DFT results

With r²SCAN, we obtain for polar Pca2₁ Hf0.5Zr0.5O2 containing Pb on 9.38% of cation sites together with compensating O-site vacancies on 4.69% of O sites (σ = 0, one Zr15Hf14Pb3O61 SQS supercell, coherent polarization reversal with polar/spacer layer exchange) (remark: not checked against measurements) a barrier height for polarization switching of 53.9 meV per formula unit, an energy of the switched state relative to the initial state, with the dopant sites unchanged of 47.3 meV per formula unit and a Psp (half the switching charge along c) of 39.1 μC cm⁻².

With LDA, we obtain for magnesium-doped wurtzite ZnO (50% of cation sites) with dopants only in alternate basal planes (stress: 0, cell: Zn24Mg24O48, polarization switching: homogeneous, path: via layered hexagonal) (remark: not checked against measurements) a barrier height for polarization switching of 31.7 meV per formula unit and an energy of the switched state relative to the initial state, with the dopant sites unchanged of 0.1 meV per formula unit.

Calculations on polar Pca2₁ ZrO2 containing Y on 6.25% of cation sites together with compensating O-site vacancies on 1.56% of O sites ((001) epitaxial film, biaxial strain of -2%, alloy modelled by one Zr30Y2O63 SQS, spatially uniform switching by oxygen transit through the metal planes, via Pbcm) with r²SCAN+rVV10 (remark: not checked against measurements) yield a barrier height for polarization switching of 120.0 meV per formula unit, an energy of the switched state relative to the initial state, with the dopant sites unchanged of 2.0 meV per formula unit and a Psp (half the switching charge along c) of 65.6 μC cm⁻².

Calculations on polar orthorhombic (Pca21) Hf0.5Zr0.5O2 with Lu on 12.5% of the cation sites and Nb on 12.5% of the cation sites (stress-free, one quasi-random Hf12Zr12Lu4Nb4O64 cell, uniform polarization reversal with oxygen crossing the cation planes, through Pbcm) with LDA (remark: not checked against measurements) yield a barrier height for polarization switching of 136.2 meV per formula unit, an energy of the switched state relative to the initial state, with the dopant sites unchanged of -0.1 meV per formula unit and a Psp (half the switching charge along c) of 65.9 μC cm⁻².

With LDA, we obtain for polar orthorhombic ZrO2 (space group Pca2_1) with 3.12% of the cations replaced by Lu and 3.12% by Nb (fully relaxed, one Zr30LuNbO64 SQS, lowest unconstrained polarization switching pathway found for 32 f.u.) (remark: not checked against measurements) a barrier height for polarization switching of 30.8 meV per formula unit.

Calculations on the polar Pca2₁ phase of Hf0.5Zr0.5O2 with 12.5 cat.% Sn (zero stress, one Hf14Zr14Sn4O64 SQS supercell, coherent switching path through the t-phase) with LDA (remark: not checked against measurements; the tetragonal structure is no minimum here, so the path may pass by others) yield a barrier height for polarization switching of 51.4 meV per formula unit, an energy of the switched state relative to the initial state, with the dopant sites unchanged of 0.3 meV per formula unit and a Psp (half the switching charge along c) of 53.6 μC cm⁻².

Calculations on polar Pca2₁ HfO2 containing Al on 6.25% of cation sites together with compensating O-site vacancies on 1.56% of O sites ((001) film biaxially strained by -1%, one Hf30Al2O63 SQS, P reversal in 32 f.u., lowest path found, path unconstrained) with r²SCAN (remark: not checked against measurements; the path passes a structure below both polar states) yield a barrier height for polarization switching of 40.8 meV per formula unit.

Calculations on polar Pca2₁ HfO2 containing Dy on 12.5% of cation sites together with compensating O-site vacancies on 3.12% of O sites (zero stress, one Hf28Dy4O62 SQS supercell, coherent switching path through the t-phase) with r²SCAN+rVV10 (remark: not checked against measurements) yield a barrier height for polarization switching of 41.3 meV per formula unit, an energy of the switched state relative to the initial state, with the dopant sites unchanged of 37.2 meV per formula unit and a Psp (half the switching charge along c) of 37.5 μC cm⁻².

Calculations on the polar Pca2₁ phase of Hf0.5Zr0.5O2 with 6.25 cat.% Sn (fully relaxed, one Hf15Zr15Sn2O64 SQS, lowest unconstrained polarization switching pathway found for 32 f.u.) with LDA (remark: not checked against measurements) yield a barrier height for polarization switching of 55.3 meV per formula unit.

Calculations on polar Pca2₁ ZrO2 containing Ba on 3.12% of cation sites together with compensating O-site vacancies on 1.56% of O sites (Zr31BaO63 SQS (one configuration), (001) film strained biaxially by -2%, collective polarization reversal with role reversal of polar and spacer layers) with r²SCAN (remark: not checked against measurements) yield a barrier height for polarization switching of 62.8 meV per formula unit, an energy of the switched state relative to the initial state, with the dopant sites unchanged of 36.1 meV per formula unit and a Psp (half the switching charge along c) of 53.5 μC cm⁻².

With HSE06 on r²SCAN+rVV10 geometries, we obtain for wurtzite-structure Al0.83Sc0.17N with 4.17% of its cation sites occupied by Lu (fully relaxed, one Al38Sc8Lu2N48 SQS, uniform switching through the layered hexagonal (P6_3/mmc) structure) (remark: not checked against measurements) a barrier height for polarization switching of 149.5 meV per formula unit.

Calculations on indium-doped wurtzite AlN (8.33% of cation sites) with dopants only in alternate basal planes (stress: 0, cell: Al44In4N48, polarization switching: homogeneous, path: via layered hexagonal) with r²SCAN+rVV10 (remark: not checked against measurements) yield a barrier height for polarization switching of 281.3 meV per formula unit, an energy of the switched state relative to the initial state, with the dopant sites unchanged of 0.0 meV per formula unit and a Psp (half the switching charge along c) of 132.8 μC cm⁻².

With r²SCAN, we obtain for wurtzite GaN with Sc on 41.7% of the cation sites, with the dopants filling whole columns along c (stress-free, Ga28Sc20N48 cell, uniform polarization reversal through the layered hexagonal structure) (remark: not checked against measurements) a barrier height for polarization switching of 158.4 meV per formula unit and an energy of the switched state relative to the initial state, with the dopant sites unchanged of -0.1 meV per formula unit.

Calculations on wurtzite Al0.83Sc0.17N with In on 12.5% of the cation sites (stress-free, one quasi-random Al34Sc8In6N48 cell, lowest unconstrained path found for polarization reversal in 48 formula units) with PBEsol (remark: not checked against measurements) yield a barrier height for polarization switching of 73.6 meV per formula unit.

With PBEsol, we obtain for wurtzite-structure Zn0.67Mg0.33O with 8.33% of its cation sites occupied by Sr (fully relaxed, one Zn28Mg16Sr4O48 SQS, lowest unconstrained polarization switching pathway found for 48 f.u.) (remark: not checked against measurements) a barrier height for polarization switching of 43.6 meV per formula unit.

Calculations on wurtzite-structure Al0.67Sc0.33N with 2.08% of its cation sites occupied by Lu (fully relaxed, one Al31Sc16LuN48 SQS, uniform switching through the layered hexagonal (P6_3/mmc) structure) with LDA (remark: not checked against measurements) yield a barrier height for polarization switching of 46.3 meV per formula unit, an energy of the switched state relative to the initial state, with the dopant sites unchanged of 3.2 meV per formula unit and a Psp (half the switching charge along c) of 106.6 μC cm⁻².

Calculations on polar orthorhombic (Pca21) HfO2 with W on 12.5% of the cation sites and compensating vacancies on 6.25% of the cation sites (stress-free, one quasi-random Hf26W4O64 cell, uniform polarization reversal through the tetragonal structure) with HSE06 on r²SCAN+rVV10 geometries (remark: not checked against measurements; the tetragonal structure is distorted) yield a barrier height for polarization switching of 93.9 meV per formula unit.

Calculations on the polar Pca2₁ phase of HfO2 with 6.25 cat.% Ce (Hf30Ce2O64 SQS (one configuration), (111) film strained biaxially by -2%, collective polarization reversal with role reversal of polar and spacer layers) with PBEsol (remark: not checked against measurements) yield a barrier height for polarization switching of 47.8 meV per formula unit, an energy of the switched state relative to the initial state, with the dopant sites unchanged of 0.0 meV per formula unit and a Psp (half the switching charge along c) of 54.5 μC cm⁻².

Calculations on orthorhombic Pca2_1 Hf0.5Zr0.5O2 with Al and Ga on 3.12% and 3.12% of the cation sites and compensating V_O on 1.56% of the O sites (fully relaxed, one Hf15Zr15AlGaO63 SQS, lowest unconstrained polarization switching pathway found for 32 f.u.) with HSE06 on r²SCAN+rVV10 geometries (remark: not checked against measurements) yield a barrier height for polarization switching of 27.6 meV per formula unit.

Calculations on polar orthorhombic (Pca21) HfO2 with Ca on 3.12% of the cation sites and compensating vacancies on 1.56% of the O sites ((001) film at +2% biaxial strain, one quasi-random Hf31CaO63 cell, uniform polarization reversal with the polar and spacer layers swapping roles) with r²SCAN+rVV10 (remark: not checked against measurements; the path passes a structure below both polar states) yield a barrier height for polarization switching of 17.3 meV per formula unit.

With HSE06 on r²SCAN+rVV10 geometries, we obtain for polar orthorhombic (Pca21) ZrO2 with Ce on 18.8% of the cation sites (stress-free, one quasi-random Zr26Ce6O64 cell, uniform polarization reversal through the tetragonal structure) (remark: not checked against measurements) a barrier height for polarization switching of 10.7 meV per formula unit.

Calculations on wurtzite GaN with germanium substituted on 12.5% of cation sites and a compensating cation-vacancy concentration of 4.17% of cation sites (fully relaxed, one Ga40Ge6N48 SQS, uniform switching through the layered hexagonal (P6_3/mmc) structure) with PBEsol (remark: not checked against measurements) yield a barrier height for polarization switching of 401.4 meV per formula unit, an energy of the switched state relative to the initial state, with the dopant sites unchanged of 8.3 meV per formula unit and a Psp (half the switching charge along c) of 134.3 μC cm⁻².

With HSE06 on r²SCAN+rVV10 geometries, we obtain for polar Pca2₁ HfO2 containing Nd on 12.5% of cation sites together with compensating O-site vacancies on 3.12% of O sites (fully relaxed, one Hf28Nd4O62 SQS, lowest unconstrained polarization switching pathway found for 32 f.u.) (remark: not checked against measurements; the polar phase is strongly distorted) a barrier height for polarization switching of 72.2 meV per formula unit.

With r²SCAN+rVV10, we obtain for orthorhombic Pca2_1 Hf0.5Zr0.5O2 with Gd and Ga on 6.25% and 6.25% of the cation sites and compensating V_O on 3.12% of the O sites (zero stress, single Hf14Zr14Gd2Ga2O62 SQS, homogeneous polarization switching via Pbcm, O ions crossing the cation planes) (remark: not checked against measurements; includes an atom's hop to another site) a barrier height for polarization switching of 152.4 meV per formula unit, an energy of the switched state relative to the initial state, with the dopant sites unchanged of 5.6 meV per formula unit and a Psp (half the switching charge along c) of 71.0 μC cm⁻².